DFT results

1. wurtzite GaN containing 4.17 at.% lanthanum relative to total cations, fully relaxed, single Ga46La2N48 SQS, single domain: r²SCAN (remark: the same calculation in r2SCAN+rVV10 missed its lab check) piezoelectric constant d33 3.0 pm/V, piezoelectric constant d31 -1.6 pm/V, piezoelectric constant d15 -3.9 pm/V, piezoelectric constant d33,f of a clamped film (along c) 2.15 pm/V
2. wurtzite-structure GaN containing 12.5 at.% magnesium and 4.17 at.% molybdenum relative to total cations, fully relaxed, single Ga40Mg6Mo2N48 SQS, single domain: HSE (remark: the same calculation in r2SCAN+rVV10 missed its lab check) piezoelectric constant d33 3.7 pm/V, piezoelectric constant d31 -1.6 pm/V, piezoelectric constant d15 -2.7 pm/V, piezoelectric constant d33,f of a clamped film (along c) 2.78 pm/V